Computed values

DFT (PBEsol) predicts that a film, in (100) orientation, of Ag4 In5 (around 10 Å in thickness) (remark: doubtful) has a mean density of states in a window of roughly ±0.2 eV centred on E_F of 0.388 states/eV per atom. DFT (PBEsol) gives the Ag1 Mo6(100) surface (space group Fmmm) (thickness t = 7.8 Å) a mean density of states in a window of roughly ±0.2 eV centred on E_F of 0.909 states/eV per atom. TM gives the (0001) surface of Au2Sb (space group P63/mmc) (8.6 Å film) a mean density of states in a window of roughly ±0.2 eV centred on E_F of 0.359 states/eV per atom. SOGGA gives the Nb5 Te4(110) surface (space group I4/m) (thickness t = 21.8 Å) a mean density of states in a window of roughly ±0.2 eV centred on E_F of 0.608 states/eV per atom. DFT (LDA) gives Rh4 Sb1 Zn3 (space group I4/mmm) a mean density of states in a window of roughly ±0.2 eV centred on E_F of 0.221 states/eV per atom. DFT (r2SCAN) gives a film, in (010) orientation, of Cr1 Pt5 (ca. 12 Å thick, outermost platinum exchanged for iridium) a mean density of states in a window of roughly ±0.2 eV centred on E_F of 1.061 states/eV per atom, a spin polarisation near the Fermi level of 22.16 % and a largest single-site spin moment (m_max) of 2.737 μ_B. hybrid DFT (HSE06) predicts that the O1 Zr2(010) surface (space group Pnnm) (thickness t = 8.5 Å) has a mean density of states in a window of roughly ±0.2 eV centred on E_F of 0.850 states/eV per atom. optB88-vdW gives the Au1 In1 Sc1 Zn1(110) surface (space group F-43m) (thickness t = 4.7 Å) (remark: doubtful) a mean density of states in a window of roughly ±0.2 eV centred on E_F of 0.748 states/eV per atom. DFT (PBEsol) gives a film, in (101) orientation, of Ca4 Sr3 (roughly 9 Å in thickness, a {710} face of the cubic parent, outermost calcium substituted with yttrium) a mean density of states in a window of roughly ±0.2 eV centred on E_F of 1.933 states/eV per atom. r2SCAN+rVV10 predicts that Cr1 Mo4 Nb1 (space group P4/mmm) has a mean density of states in a window of roughly ±0.2 eV centred on E_F of 0.612 states/eV per atom. DFT (LDA) gives the Co1 Ti1(001) surface (space group Cmcm) (thickness t = 4.0 Å) a mean density of states in a window of roughly ±0.2 eV centred on E_F of 1.042 states/eV per atom. OFR2 gives Fe1 Pt1 (space group C2/m) a mean density of states in a window of roughly ±0.2 eV centred on E_F of 0.679 states/eV per atom, an average v_F of 3.874 10⁵ m/s, a spin polarisation near the Fermi level of -49.49 % and a largest single-site spin moment (m_max) of 2.954 μ_B. As measured, Fe1 Pt1 (CuAuI type, P4/mmm) has an ordered moment of 2.8 μB (for Fe, 300 K, atomically ordered).